Computed values

formula & space group & system & functional & remark & result \\
\hline
H$_{3}$PO$_{4}$-assisted hydrolysis of the Si–N bond of Si(OH)$_{2}$-NH in the Si(OH)$_{2}$NH(SiH$_{2}$NH)$_{2}$ ring (a silicon nitride cluster model) in aqueous solution & - & 3 additional explicit water molecules, 1 M etchant, associative mechanism & ωB97M-V/SMD//B3LYP-D4 & this method missed its lab check & electronic energy of the third intermediate relative to the separated reactants (adduct) -62.8 kJ/mol; electronic energy of the fourth transition state relative to the separated reactants (Si-N breaks) -49.9 kJ/mol; electronic energy of the product complex relative to the separated reactants -108.8 kJ/mol \\
amorphous Al$_{2}$O$_{3}$ surface with OH at an areal density of 7.2 nm⁻² & - & intact adsorbed Si(nPr)Cl3, θ = 0.90 nm⁻² & r²SCAN on r²SCAN+rVV10 geometries & one small patch, and a learned potential made the glass; the surface is metastable, as it has a lower form; at best metastable, as a reacted form is lower; a bond of the surface opens & shift of the vacuum level by the adsorbate (relative to the adsorbate-free surface) 0.35 eV \\
electron-impact ion-pair formation from gas-phase ZnCl(NSi$_{2}$H$_{6}$) giving Zn(NSi$_{2}$H$_{6}$)⁺ and Cl⁻ & - & - & B2GP-PLYP-D3(BJ)//ωB97X-D3(BJ) & not checked against measurements & thermochemical threshold energy at 0 K 9.06 eV \\
alpha-Si3N4 & P31c & interstitial Fe & DD-RSH-CAM & a lower state may be missing; this method missed its lab check & highest stable charge 2 e; lowest stable charge -3 e \\